formula & symmetry & case & functional & remark & result \\
\hline
Hf2SSe4SnTe & P1, No. 1 & - & DFT-PBEsol & - & calculated band gap 0.00 eV \\
orthorhombic Cs$_{2}$Pb$_{2}$I$_{5}$Br & Amm2, #38 & - & AM05 & - & formation energy -1.13 eV/atom \\
orthorhombic Hf$_{3}$Pd$_{3}$CuAu$_{2}$In$_{3}$ & Imm2, #44 & - & DFT (LDA) & - & density of states within about 0.4 eV of the Fermi level 0.417 states/eV per atom \\
tetragonal BaPdGa & P4/nmm, #129 & - & DFT (r2SCAN) & - & density of states within about 0.2 eV of the Fermi level 0.620 states/eV per atom; Drude plasma energy (mean over directions) 3.481 eV; Drude plasma energy (in the basal plane) 3.859 eV; Drude plasma energy (along c) 2.565 eV; resistivity times mean free path, ρλ (mean over directions) 20.91 10⁻¹⁶ Ω m²; resistivity times mean free path, ρλ (in the basal plane) 18.13 10⁻¹⁶ Ω m² \\
YScPdCu & F-43m & - & DFT-PBEsol & without LO-TO splitting & highest zone-center phonon 203 cm-1 \\
tetragonal CuInSb & P4/nmm, #129 & - & DFT-PBEsol & - & resistivity at 300 K 9.7 μΩ cm \\
trigonal Mg$_{2}$Zn$_{2}$S$_{3}$Se & P3m1, #156 & +1% uniaxial strain along [11-20] & DFT-PBEsol & - & static dielectric constant 8.3 \\
orthorhombic Fr$_{2}$BiP$_{2}$ & Fmmm, #69 & - & hybrid DFT (HSE06) & - & formation energy -0.31 eV/atom \\
monoclinic CdHgSTe & Cm, #8 & +2.4% shear strain between [010] and [001] & HSE12 & - & calculated smallest direct gap 0.908 eV; energy relative to the unstrained cell 0.998 meV/atom; shear stress 0.443 GPa \\
orthorhombic VGa & Cmmm, #65 & - & DFT (LDA) & - & bulk modulus 178 GPa \\
orthorhombic Fr$_{2}$LuAgI$_{3}$Br$_{3}$ & Fmm2, #42 & - & r2SCAN+SOC & - & electron effective mass 0.27 m_e \\
Li2TeF6 & P-31m & - & DFT (r2SCAN) & - & formation energy -2.61 eV/atom \\